crystal, system, functional, remark, result
"In-Ga-Zn oxide (amorphous, 1:3:6 metal atomic ratio)", "Zn atom (bonded to 4 O at 1.89 to 2.12 Å), defect-free, quenched sample 3", r2SCAN with semicore states, such values missed their lab check; a learned potential made the glass, nuclear quadrupole coupling constant C_Q of ⁶⁷Zn 25.5 MHz
the aqueous cleavage of the Si-H bond of Si(OSiH3)3-H (a cluster model of silicon's native oxide) by water (helped by H3PO4), "3 further explicit waters, etchant at 1 mol/L, associative path", PBE0-D3(BJ)/SMD//B3LYP-D4, "this method missed its lab check; in ωB97M-V/SMD it lies below a neighboring minimum, so is no barrier from that side", Gibbs free energy change at 25 °C from the separated reactants to transition state 1 (Si-O bond-forming step) 73.8 kJ/mol